{"compound": "InAlP2", "space_group": "I-42d", "system": "Sn on Al's site", "method": "a hydrogen-like model (on r²SCAN+rVV10's band mass)", "remark": "a hydrogen-like estimate", "tin donor binding energy below the conduction band edge with the HSE06 hybrid functional [eV]": 0.04, "HSE06-calculated depth ΔE of the deepest defect level from the closer of E_c and E_v [eV]": 0.04}
{"compound": "Be1 Ge1 S6 Sc2", "space_group": "P2₁/c, No. 14", "system": "tin incorporated on the scandium sublattice", "method": "the study of a defect in HSE06 (with r²SCAN's lattice and size correction)", "tin donor binding energy below the conduction band edge with the HSE06 hybrid functional [eV]": 0.72, "HSE06 acceptor ionisation energy of the defect, measured from the top of the valence band [eV]": 2.09, "HSE06-calculated depth ΔE of the deepest defect level from the closer of E_c and E_v [eV]": 0.72}
{"compound": "scandium gallium sulfide (ScGaS₃)", "space_group": "Pnma, No. 62", "system": "tin incorporated on the scandium sublattice", "method": "the study of a defect in HSE06 (with r²SCAN's lattice and size correction)", "tin donor binding energy below the conduction band edge with the HSE06 hybrid functional [eV]": 1.10, "HSE06 acceptor ionisation energy of the defect, measured from the top of the valence band [eV]": 2.12, "HSE06-calculated depth ΔE of the deepest defect level from the closer of E_c and E_v [eV]": 1.10}